Formula & Theory & Remark & Calculated band gap of the slab [eV] \\
\hline
amorphous SiO$_{2}$/largely crystalline HfO$_{2}$ with a mixed oxide layer of 75% Dy and 25% Ba & r²SCAN with HSE06's opening & a learned potential made the glass; 4f levels left out & 4.975 \\
amorphous SiO$_{2}$/largely crystalline HfO$_{2}$ with a mixed oxide layer of 75% Be and 25% Ti & r²SCAN with HSE06's opening & a learned potential made the glass & 4.450 \\
amorphous SiO$_{2}$/largely crystalline HfO$_{2}$ with a mixed oxide layer of 75% Po and 25% Lu & r²SCAN with HSE06's opening & a learned potential made the glass & 3.686 \\
amorphous SiO2/largely crystalline HfO2 with an oxide layer of 50% Gd and 50% Ge & r²SCAN with HSE06's opening & a learned potential made the glass; 4f levels left out & 4.939 \\
amorphous SiO$_{2}$/largely crystalline HfO$_{2}$ with a layer of Sr-Zr oxide containing 50% Sr and 50% Zr at a coverage of 10.9×10¹⁴ cations/cm² & r²SCAN with HSE06's opening & a learned potential made the glass; this method failed its lab check & 4.915 \\
amorphous SiO$_{2}$/largely crystalline HfO$_{2}$ with a mixed oxide layer of 50% Mg and 50% U & r²SCAN with HSE06's opening & a learned potential made the glass & 2.583 \\
amorphous SiO$_{2}$/largely crystalline HfO$_{2}$ with a mixed oxide layer of 50% C and 50% Ta & r²SCAN with HSE06's opening & a learned potential made the glass & 4.730 \\
amorphous SiO$_{2}$/largely crystalline HfO$_{2}$ with a mixed oxide layer of 75% Sn and 25% La & r²SCAN with HSE06's opening & a learned potential made the glass & 3.803 \\
amorphous SiO$_{2}$/largely crystalline HfO$_{2}$ with a mixed oxide layer of 50% Ba and 50% Sc & r²SCAN with HSE06's opening & a learned potential made the glass & 4.823 \\
amorphous SiO$_{2}$/largely crystalline HfO$_{2}$ with a mixed oxide layer of 50% Ra and 50% Zr & r²SCAN with HSE06's opening & a learned potential made the glass & 4.829 \\
amorphous SiO$_{2}$/largely crystalline HfO$_{2}$ with a mixed oxide layer of 75% La and 25% Rb & r²SCAN with HSE06's opening & a learned potential made the glass & 4.717 \\
amorphous-SiO$_{2}$/mostly crystalline HfO$_{2}$ interface with a layer of protactinium oxide & r²SCAN with HSE06's opening & a learned potential made the glass & 4.044 \\
amorphous SiO$_{2}$/largely crystalline HfO$_{2}$ with a mixed oxide layer of 75% Li and 25% Sr & r²SCAN with HSE06's opening & a learned potential made the glass & 4.979 \\
amorphous SiO$_{2}$/largely crystalline HfO$_{2}$ with a mixed oxide layer of 50% Sc and 50% Te & r²SCAN with HSE06's opening & a learned potential made the glass & 4.379 \\
amorphous SiO$_{2}$/largely crystalline HfO$_{2}$ with a mixed oxide layer of 75% Ti and 25% Tc & r²SCAN with HSE06's opening & a learned potential made the glass & 2.112 \\
amorphous SiO$_{2}$/largely crystalline HfO$_{2}$ with a mixed oxide layer of 50% Ba and 50% Y & r²SCAN with HSE06's opening & a learned potential made the glass & 4.868 \\
amorphous SiO2/largely crystalline HfO2 with an oxide layer of 75% Ac and 25% Sr & r²SCAN with HSE06's opening & a learned potential made the glass & 4.738 \\
amorphous SiO$_{2}$/largely crystalline HfO$_{2}$ with a layer of Zr oxide at 3.6×10¹⁴ cations/cm² & r²SCAN with HSE06's opening & a learned potential made the glass; this method failed its lab check & 5.098 \\
amorphous SiO$_{2}$/largely crystalline HfO$_{2}$ with a mixed oxide layer of 75% Sr and 25% Ba & r²SCAN with HSE06's opening & a learned potential made the glass & 4.623 \\
amorphous SiO$_{2}$/largely crystalline HfO$_{2}$ with a mixed oxide layer of 75% Ac and 25% Y & r²SCAN with HSE06's opening & a learned potential made the glass & 4.753 \\
amorphous SiO2/largely crystalline HfO2 with an oxide layer of 50% Lu and 50% Mg & r²SCAN with HSE06's opening & a learned potential made the glass & 4.916 \\
amorphous SiO$_{2}$/largely crystalline HfO$_{2}$ with a mixed oxide layer of 75% Mg and 25% Ba & r²SCAN with HSE06's opening & a learned potential made the glass & 4.863 \\
amorphous SiO$_{2}$/largely crystalline HfO$_{2}$ with a mixed oxide layer of 75% Al and 25% Te & r²SCAN with HSE06's opening & a learned potential made the glass & 4.580 \\
amorphous SiO$_{2}$/largely crystalline HfO$_{2}$ with a mixed oxide layer of 50% Eu and 50% La & r²SCAN with HSE06's opening & a learned potential made the glass; 4f levels left out & 5.059 \\